Simulation summary

Compound & Symmetry & System & Theory & Remark & Result \\
\hline
TiAlN$_{2}$ & I4$_{1}$/amd, #141 & Ni-on-Al substitution, alloy with ordered site occupancies & r2SCAN & - & Bader charge of Ni 1.06 e; magnetic moment of Ni 1.48 μB; relaxation volume 1.3 Å³; shortest Ni-N distance 2.06 Å \\
interstitial O at the 180° domain wall on (010) in polar orthorhombic (Pca21) Hf0.5Zr0.5O2 & - & opposite sign of tetragonal distortion in the two domains, no polar-layer offset, local Pbca structure, cations layered along [001], defect of charge -2 at fractional coordinates (0, 0, 0.5) of the paraelectric parent, wall area 53 Å² per defect & r²SCAN+rVV10 & not checked against measurements; the defect partly reverses its neighbours; the defect changes its form as the wall passes; a layer can be half reversed, so the wall's places are only nominal; the extra O can hold its layer partly reversed; uncorrected for its images' field, which can attract the wall & binding energy to the wall (positive if they attract) 0.022 eV \\
beta-Si3N4 & P63/m & vacancy of N, on the N site with 3 Si neighbours at a mean 1.74 Å, net spin 1 μB at charge -2 and 0 μB at charge -3 & r2SCAN & this method missed its lab check & transition level above valence band (-2/-3) 4.81 eV; transition level below conduction band (-2/-3) 0.17 eV \\
free-standing (111) slab of polar orthorhombic (Pca21) ZrO$_{2}$ with 2 cation layers & - & polarized along c, with F⁻ adsorbates on the positive surface and fluorine substituted for oxygen on the negative, each at a coverage of 1 per 46 Å² & r²SCAN+rVV10 & not checked against measurements; the k-mesh can miss a band edge & electron affinity (from the bulk band edge, polarization's positive face) 3.38 eV; electron affinity (from the bulk band edge, polarization's negative face) 2.82 eV \\
Lu-doped tetragonal (P42/nmc) Hf$_{0.5}$Zr$_{0.5}$O$_{2}$ with Lu on 6.25% of cation sites and compensating vacancies on 1.56% of O sites & - & lattice-matched to the polar phase's (001) plane under 0% biaxial strain, own minimum-energy orientation, cation disorder from a single Hf$_{15}$Zr$_{15}$Lu$_{2}$O$_{63}$ SQS & r²SCAN+rVV10 & not checked against measurements; the tetragonal cell is distorted, and is tetragonal only on average & mean optical permittivity 4.83 \\
subsurface interstitial F under the Si-terminated CoSi2(111) surface & - & 2.0 F atoms/nm², most stable site 2.58 to 5.16 Å deep & rev-vdW-DF2 & - & vibrational frequency of F in the fixed host (lowest of three modes) 165 cm⁻¹; vibrational frequency of F in the fixed host (middle of three modes) 359 cm⁻¹; vibrational frequency of F in the fixed host (highest of three modes) 440 cm⁻¹ \\
the gas-phase reaction HfI4 + SiH3OH → Hf(OSiH3)I3 + HI & - & second reactant: a molecular model of a lone silanol, in its smallest model; surface modeled: silica & transition-state theory with Eckart tunneling on r²SCAN-D4//ωB97X-D3(BJ) & not checked against measurements & log10 of the rate constant in cm³ molecule⁻¹ s⁻¹ (100 °C, high-pressure limit) -13.8; log10 of the rate constant in cm³ molecule⁻¹ s⁻¹ (200 °C, high-pressure limit) -13.9; log10 of the rate constant in cm³ molecule⁻¹ s⁻¹ (300 °C, high-pressure limit) -13.9; log10 of the rate constant in cm³ molecule⁻¹ s⁻¹ (400 °C, high-pressure limit) -13.9 \\
pristine Ru(0001) & - & reaction Ru(tmm)(CO)3 → Ru(tmm)(CO)2* + CO* (Ru(tmm)(CO)3 = tricarbonyl(trimethylenemethane)ruthenium) at a full inhibitor layer of HCOOH (bound by HCOOH → CHO2* + ½ H2; 7.6 per nm²), less one molecule per cell,, lateral cell area: 1.57 nm² & optB88-vdW//r²SCAN+rVV10 & not checked against measurements; the inhibitors move aside, over an unknown barrier; the top may be a constrained point on the way into the layer & transition-state energy (relative to the separated reactants) -0.13 eV; shift of the transition-state energy by the inhibitor (inhibited less uninhibited surface, each at its best site) 3.02 eV \\
half-Heusler MgNiSb & - & after r2SCAN structural relaxation & PBEsol + Boltzmann transport with a constant mean free path & not checked against measurements & transverse orbital magnetoresistance Δρ/ρ (averaged over three axes, with field times mean free path at 100 T nm) 0.68 %; transverse orbital magnetoresistance Δρ/ρ (averaged over three axes, with field times mean free path at 1000 T nm) 20 %; longitudinal orbital magnetoresistance Δρ/ρ (averaged over three axes, with field times mean free path at 100 T nm) 0.76 %; longitudinal orbital magnetoresistance Δρ/ρ (averaged over three axes, with field times mean free path at 1000 T nm) 18 % \\
gas-phase reaction SeH(SMe) → SeH + SMe & - & - & r²SCAN-D4//PBE0-D3(BJ) & not checked against measurements & bond dissociation enthalpy at 298 K 227.3 kJ/mol \\
an O vacancy in amorphous Ga2O3 & - & 180-atom sample no. 8 & HSE06 (relaxed in HSE06) + transition-state theory with r²SCAN prefactors & a learned potential made the glass; not checked against measurements & log10 of the defect's diffusivity in cm²/s (at 100 °C, Fermi level at the conduction band minimum, with trapping at charge 0) -38.6; log10 of the defect's diffusivity in cm²/s (at 200 °C, Fermi level at the conduction band minimum, with trapping at charge 0) -30.6; log10 of the defect's diffusivity in cm²/s (at 300 °C, Fermi level at the conduction band minimum, with trapping at charge 0) -25.4; log10 of the defect's diffusivity in cm²/s (at 400 °C, Fermi level at the conduction band minimum, with trapping at charge 0) -21.7 \\
isolated Li⁰–Ca⁰ atom pair & - & lowest-lying state found, measured from the free-atom dissociation limit & scalar-relativistic PBE0 & not checked against measurements & interaction energy (0.7 Å apart) 79.81 eV; interaction energy (0.8 Å apart) 54.71 eV; interaction energy (0.9 Å apart) 37.43 eV; interaction energy (1 Å apart) 25.53 eV; interaction energy (1.1 Å apart) 17.54 eV; interaction energy (1.2 Å apart) 12.28 eV \\